Simulation summary

At the PBE level, θ-Al2Cu(1 0 0) (space group I4/mcm, No. 140) (9.1 Å film) shows a work function of 4.08 eV. At the PBE+D3(BJ) level, a free-standing 2D crystal of SbAsP2 (space group P1, No. 1) (3 layers) (remark: doubtful) shows a work function of 3.67 eV. At the MS2 level, CuSn4(1 1 0) (space group Ccce, No. 68) (11.1 Å film) shows a work function of 4.23 eV. At the optB88-vdW level, the (100) surface of Nb2C (space group Pnma) (10.9 Å film) shows a work function of 3.49 eV. At the WC level, the (001) surface of rock-salt VC (space group Fm-3m) (22.6 Å film) shows a work function of 4.33 eV. When VC (Fm-3m) is measured, the work function is 3.85 eV (298 K). According to PBE+D3(BJ), a sheet of NbSn2Se6 (space group C2/m) (2 layers) has a work function of 5.39 eV. According to PBE, a (110)-oriented film of copper (about 10 Å thick, with Fe for the outermost Cu) has a work function of 3.97 eV. According to LDA, a free-standing 2D crystal of HfSnS2Se2 (space group Pm, No. 6) (1 layer) has a work function of 6.00 eV. At the PBE level, MnP-type palladium monosilicide(0 1 0) (space group Pnma, No. 62) (3.5 Å film) shows a work function of 4.58 eV. According to LDA, NbRu2Al(1 1 0) (space group P4/mmm, No. 123) (8.7 Å film) has a work function of 4.82 eV. According to PBE, CoCu3(0 0 1) (space group Cmcm, No. 63) (7.0 Å film) has a work function of 4.41 eV. At the PBEsol level, a (001)-oriented film of tungsten disilicide (about 8 Å thick) shows a work function of 4.53 eV.